NbZr$_{2}$Se$_{4}$ (space group C2/m) by DFT (r2SCAN) => G 43.1 GPa, Young's modulus E 109 GPa, Poisson ratio 0.27, density ρ 6.29 g cm⁻³, modulus of hydrostatic compression 76.8 GPa, A^U 0.91
PbSeO3 (space group P21/m) by DFT (r2SCAN) => bulk-to-shear modulus ratio 3.35, v$_{l}$ 3.01 km s⁻¹, shear-wave speed c$_{s}$ 1.39 km s⁻¹, average sound velocity 1.57 km s⁻¹, Debye temp. 186 K, minimum lattice thermal conductivity 0.51 W/mK
Sn$_{4}$AlZn$_{3}$Sr$_{2}$ (space group P$\bar{4}$m2) by DFT (r2SCAN) => G 21.6 GPa, Young's modulus E 57.2 GPa, Poisson ratio 0.32, density ρ 5.85 g cm⁻³, modulus of hydrostatic compression 53.1 GPa, A^U 3.5
Ta3WB4 (space group Amm2) by DFT (r2SCAN) => ω$_{p}$ 5.26 eV, RMS Fermi velocity 6.54 ×10⁵ m/s, product of electrical resistivity ρ and carrier mean free path λ 12.0 ×10⁻¹⁶ Ω m², min. plasma freq. 4.60 eV, max. plasma freq. 5.75 eV, best-axis ρλ 10.2 ×10⁻¹⁶ Ω m²
SnLa$_{2}$O$_{2}$S$_{3}$ (space group Pnma) by r2SCAN shifted to the HSE06 gap => n$_{∞}$ 2.37, electronic dielectric constant 5.62, index of refraction at 589 nm 2.49, birefringence in the long-wavelength limit 0.159, birefringence at 589 nm 0.208, Abbe value 14
SnPd$_{6}$Ba$_{2}$Sb (space group C2/m) by DFT (r2SCAN) => N(E$_{F}$) including spin-orbit coupling 0.42 per eV per atom
ScSbS$_{3}$ (space group P2$_{1}$/m) by r2SCAN+rVV10 => slope of E$_{g}$ versus pressure -82.5 meV/GPa, theoretical derivative of the band gap with respect to ln V 2.61 eV, theoretical dE_g^dir/d ln V 2.52 eV, modulus of hydrostatic compression 31.7 GPa
RuMnSrGe$_{2}$ (space group I$\bar{4}$m2) by DFT (r2SCAN) => magnitude of e²qQ/h at the Mn site 22.2 MHz, highest zero-field quadrupole resonance frequency of the Mn nuclei 6.67 MHz, principal EFG component V$_{zz}$ at the Ru site 0.05 ×10²¹ V/m², asymmetry parameter of the electric field gradient at Ru 0.00, magnitude of e²qQ/h at the Ru site 0.505 MHz, highest zero-field quadrupole resonance frequency of the Ru nuclei 0.152 MHz
PdCo$_{2}$Y$_{5}$ (space group I4/mcm) by DFT (r2SCAN) => maximum spin moment within an atomic sphere 1.22 Bohr magnetons, ΔE (lowest non-altermagnetic order minus lowest altermagnetic order) -32 meV per magnetic atom
Cu$_{2}$CeSi$_{2}$ (space group I4/mmm) by DFT (r2SCAN) => electron occupation of the 3p subshell per silicon atom 3.1, mean energy of the filled silicon 3p states measured from the Fermi level -3.35 eV
Na$_{3}$SrO$_{8}$ (space group Fmmm) by DFT (r2SCAN) => magnetic moment 0.25 μ_B/atom
Sr$_{2}$GeSi (space group Amm2) by DFT (r2SCAN) => electron occupation of the 4s subshell per germanium atom 1.6, mean energy of the filled germanium 4s states measured from the Fermi level -8.63 eV, electron occupation of the 4p subshell per germanium atom 3.6, mean energy of the filled germanium 4p states measured from the Fermi level -2.53 eV, electron occupation of the 3p subshell per silicon atom 3.5, mean energy of the filled silicon 3p states measured from the Fermi level -2.41 eV
Fe$_{7}$Ta$_{2}$ (space group Fmmm) by DFT (r2SCAN) => absolute value of the spin moment μ$_{S}$ at the Ta site (SOC included) 0.52 Bohr magnetons, net spin magnetic moment including spin–orbit interaction 15.13 μB per formula unit
SnSc$_{2}$Se (space group Pmmn) by DFT (r2SCAN) => average interband ε₂ between 800 and 2500 nm 22
C$_{12}$H$_{8}$Cl$_{2}$CuN$_{4}$ (space group P2$_{1}$/c) by r2SCAN+rVV10 => effective mass of holes in the a direction 3.2 m0, hole effective mass along [010] 45 m0
Ni$_{11}$Zr$_{9}$ (space group I4/m) by DFT (r2SCAN) => mean Bader effective charge Q$_{B}$ of Zr 1.48 e, mean Bader effective charge Q$_{B}$ of Ni -1.21 e
Sr$_{17}$Ge$_{6}$N$_{14}$ (space group P$\bar{1}$) by DFT (r2SCAN) => valence-band hole effective mass at an angle of 7° to a 0.91 m0, effective hole mass along a direction tilted 13° from the c axis 3.3 m0, m$_{h}$* (2° from b*) 38 m0
Mg2TiO2(BO3) (space group Pbam) by r2SCAN+U => m$_{e}$* (DOS) 6.2 m0, conduction band effective density of states N$_{c}$ at room temperature 3.9e+20 cm⁻³, spacing of the two lowest conduction bands in the spin channel of the CBM 0.00 eV, effective mass of holes 26 m0, density of states effective mass of holes 26 m0, N$_{v}$ at room temperature 3.2e+21 cm⁻³
YRh2Al10 (space group Cmcm) by DFT (r2SCAN) => ω$_{p}$ 2.62 eV, RMS Fermi velocity 3.67 ×10⁵ m/s, product of electrical resistivity ρ and carrier mean free path λ 29.4 ×10⁻¹⁶ Ω m², min. plasma freq. 2.19 eV, max. plasma freq. 2.97 eV, best-axis ρλ 22.6 ×10⁻¹⁶ Ω m²
Y2CuIn (space group P4/mmm) by DFT (r2SCAN) => ΔH$_{f}$ -0.42 eV per atom
C$_{16}$H$_{20}$MnN$_{6}$O$_{8}$ (space group P$\bar{1}$) by r2SCAN+rVV10 => m$_{e}$* 3.10 m0
HgAgLi$_{3}$ (space group C2/c) by DFT (r2SCAN) => real dielectric function ε$_{1}$(633 nm) -14, dielectric loss factor ε″ at 633 nm wavelength 8.6
PuKO$_{4}$ (space group C2/c) by r2SCAN+U => shortest Pu–O distance 1.79 Å, shortest K–O distance 2.68 Å
C$_{20}$H$_{24}$Cl$_{2}$N$_{8}$Ru (space group I4) by r2SCAN+rVV10 => ΔH$_{f}$ -0.10 eV per atom